Computed values

According to r²SCAN, Sc$_3$ZrAl$_8$ [R3m] has a mean interband ε2 from 800 to 2500 nm of 31.

According to r²SCAN, Rh3SiB [P21/m] has a mean interband ε2 from 800 to 2500 nm of 44.

According to r²SCAN, BaRhPF [P4/nmm] has a mean interband ε2 from 800 to 2500 nm of 4.7.

At the r²SCAN level, NbPdGe [Pnma] shows a mean interband ε2 from 800 to 2500 nm of 31.

According to r²SCAN, SrCaRu$_2$Si$_4$ [Pm] has a mean interband ε2 from 800 to 2500 nm of 20.

At the r²SCAN level, TiPd5Pt6 [Immm] shows a mean interband ε2 from 800 to 2500 nm of 73.

According to r²SCAN, YPd$_4$Au$_5$ [C2/m] has a mean interband ε2 from 800 to 2500 nm of 38.

At the r²SCAN level, Ir$_3$In$_2$S$_2$ [R-3m] shows a mean interband ε2 from 800 to 2500 nm of 10.

According to r²SCAN, Y$_3$Pd$_2$Sn$_4$ [C2/m] has a mean interband ε2 from 800 to 2500 nm of 25.

At the r²SCAN level, Mn$_2$Ru$_4$GaGe [R-3m] shows a mean interband ε2 from 800 to 2500 nm of 31.

At the r²SCAN level, YZr$_2$Zn$_2$ [Cmcm] shows a mean interband ε2 from 800 to 2500 nm of 36.

At the r²SCAN level, Pd$_5$Cu$_2$Si [Pbam] shows a mean interband ε2 from 800 to 2500 nm of 47.